crystal  space group  functional  result
TiVWIr  F-43m  DFT-r2SCAN  real part of the dielectric function at 633 nm -4.9; Im(ε) at 633 nm 31
TbAg2Si2  I4/mmm  DFT-r2SCAN  mean ε2 over 800–2500 nm (interband only, no Drude term) 27
PtCu9Au2  P4/mmm  DFT-r2SCAN  CIELAB lightness L* 84; colour parameter a* 1; b* value 7; C* 7
Nb3ZnN  Cmcm  DFT-r2SCAN  ρλ product along the least favorable axis 23.0 ×10⁻¹⁶ Ω m²
K14Fe4O13  P21/c  r²SCAN+U  rate of change of the band gap with pressure 76.8 meV/GPa; computed volumetric deformation potential of the energy gap -3.49 eV; computed volume deformation potential of the minimum direct band gap -3.50 eV; relative change in magnetic moment per unit volumetric strain, (dM/M)/(dV/V) 0.06; bulk modulus B 45.4 GPa
Ca2MnN3  Cmce  DFT-r2SCAN  DOS effective mass md* of the conduction band 2.1 m0; effective conduction band density of states (300 K) 7.4e+19 cm^-3; energy difference from the first conduction band to the next with the same spin 0.05 eV; mh* 2.1 m0; valence-band density-of-states effective mass 2.2 m0; effective valence band density of states (300 K) 8.2e+19 cm^-3
Li4NiCo3(PO4)4  Pm  r²SCAN+U  Ni 3d PDOS per atom integrated over occupied states 8.2; barycentre of the filled part of the Ni 3d band referenced to the valence band edge Ev -3.09 eV; Co 3d PDOS per atom integrated over occupied states 7.2; barycentre of the filled part of the Co 3d band referenced to the valence band edge Ev -2.59 eV; P 3p PDOS per atom integrated over occupied states 1.1; barycentre of the filled part of the P 3p band referenced to the valence band edge Ev -6.17 eV
C7H11NO7  P21  r²SCAN+rVV10  C 2p PDOS per atom integrated over occupied states 2.4; barycentre of the filled part of the C 2p band referenced to the valence band edge Ev -4.93 eV; H 1s PDOS per atom integrated over occupied states 0.6; barycentre of the filled part of the H 1s band referenced to the valence band edge Ev -5.81 eV; O 2p PDOS per atom integrated over occupied states 4.7; barycentre of the filled part of the O 2p band referenced to the valence band edge Ev -3.01 eV
RhPd5Pt4  C2/m  DFT-r2SCAN  ωp 5.50 eV; vF,rms 3.50 ×10⁵ m/s; resistivity–mean free path product (ρλ) 6.85 ×10⁻¹⁶ Ω m²; ωp,min 4.87 eV; maximum plasma frequency 6.29 eV; resistivity–mean free path product along the best axis 5.20 ×10⁻¹⁶ Ω m²
Cs3SiTe3  C2/m  r²SCAN+rVV10  effective electron mass at 8° to the c direction 0.51 m0; b-axis electron effective mass 0.58 m0; effective electron mass at 8° to the a* axis 0.89 m0
Zr4C2BiP  P-6m2  DFT-r2SCAN  density of states at the Fermi energy including spin-orbit interaction 0.46 per eV per atom
TlCoFe2Cl8  P-1  r²SCAN+U+rVV10  DOS-weighted average of E − EF over occupied Fe 3d states -5.50 eV; Cl 3p PDOS per atom integrated over occupied states 5.6; DOS-weighted average of E − EF over occupied Cl 3p states -3.13 eV